Calculated properties

With r2SCAN meta-GGA, we obtain for Ge$_{3}$Pb$_{2}$Sn$_{3}$ in R3m an atomic volume of 32.1 Å^3/atom. With DFT (PBEsol), we obtain for MoN$_{3}$Y in Pmc2$_{1}$ a hole effective mass (harmonic mean over directions) of 1.051 m₀, a G$_{VRH}$ of 72.81 GPa, a modulus of elasticity (Hill average) of 188.4 GPa, a Poisson's ratio (Hill) of 0.294 and a v$_{L}$ (polycrystal) of 6.473 km s⁻¹. With HSE06 hybrid DFT, we obtain for B$_{2}$Re in R$\bar{3}$m a density of states N(E) averaged over approximately E$_{F}$ ± 0.2 eV of 0.214 states/eV per atom. Calculations on C$_{4}$Ti$_{2}$V$_{3}$ in C2/m (at a pressure of 8 GPa) with r2SCAN+D3(BJ) yield an atomic volume of 9.8 Å^3/atom.